Compound, Symmetry, System, Functional, Remark, Result, observed
tetragonal YZr₂N₃, I4/mmm, -, DFT (PBEsol), -, "density of states within about 0.2 eV of the Fermi level 0.266 states/eV per atom; Drude plasma energy (mean over directions) 6.414 eV; Drude plasma energy (in the basal plane) 6.723 eV; Drude plasma energy (along c) 5.746 eV; resistivity times mean free path, ρλ (mean over directions) 10.89 10⁻¹⁶ Ω m²; resistivity times mean free path, ρλ (in the basal plane) 10.14 10⁻¹⁶ Ω m²", -
tetragonal CaCuO₂, P4/mmm, uniaxial strain ε = +1.5% along [110], PET-MAD-S 1.6 (machine-learned potential), -, lowest optical phonon at the zone centre (negative if imaginary) 119.1 cm⁻¹, -
rhombohedral NaH₃N₃C₃O₃Cl, R3m, -, hybrid DFT (HSE06), -, theoretical smallest direct gap 6.405 eV, -
zincblende BAs, -, uniaxial strain ε = +2% along [001], PET-OMAD-S+D3(BJ) (machine-learned potential), -, "energy relative to the unstrained cell 3.609 meV/atom; uniaxial stress, positive in tension 4.349 GPa", -
tetragonal Cs₂PbClBr₅, I4mm, -, DFT (PBEsol), -, formation energy -1.30 eV per atom, -
rhombohedral GeSiO₃, R3̄, -, DFT (PBEsol), -, lowest optical phonon at the zone centre (negative if imaginary) 150.6 cm⁻¹, -
rhombohedral GaAl₆P₄As₃, R3m, -, DFT (r2SCAN), -, mean electron effective mass 0.33 electron masses, -
α-PbO2-type SnO₂, Pbcn, "+3.6% shear, axes [010] and [100]", DFT (PBEsol), without LO-TO splitting, highest zone-center phonon frequency 718 cm⁻¹, "unstrained SnO2 (rutile, P42/mnm): highest zone-centre phonon 776 cm⁻¹ (B2g Raman)"